First-principles data

According to a dielectric-dependent hybrid + spin-orbit coupling, β-Al1.25In0.25Ga0.5O3/β-AlGaO3 (substrate: β-Ga2O3(−201)) has an electron barrier from the first layer into the second of 0.0297 eV, a calculated first layer's gap of 5.96 eV and a calculated second layer's gap of 6.05 eV.

At the HSE06 + spin-orbit coupling level, In0.8125Al0.1875Sb/In0.9375Ga0.0625Sb (substrate: In0.9375Ga0.0625Sb(001)) shows an electron barrier from the first layer into the second of -0.228 eV, a hole barrier from the first layer into the second of -0.0596 eV, a calculated first layer's gap of 0.351 eV and a calculated second layer's gap of 0.0628 eV.